First-principles data

GeRu2O7 in P21/m by r2SCAN+rVV10 → calculated minimum direct energy gap 0.18 eV
BeF2 in I-42d by hybrid DFT (HSE06) → calculated minimum direct energy gap 10.74 eV
KBi2ScHfOs2O12 in R3 by hybrid DFT (HSE06) → calculated minimum direct energy gap 2.13 eV, crystallographic density D_x 8.08 g cm⁻³
MgSnSb2 in I-42d, #122 by hybrid DFT (HSE06) → calculated minimum direct energy gap 1.03 eV